YPuCl6 (C2) / r²SCAN+rVV10 / magnetisation μ0M: 0.24 T
Fe2Ni9Al (P4/mmm) / DFT-r2SCAN / magnetisation μ0M: 1.03 T / degree of spin polarisation at the Fermi energy: -48 %
VNi12Ga3 (P4/mmm) / DFT-r2SCAN / magnetisation μ0M: 0.13 T / degree of spin polarisation at the Fermi energy: -66 %
Li2AcPuF8 (I-4) / r²SCAN+U / magnetisation μ0M: 0.35 T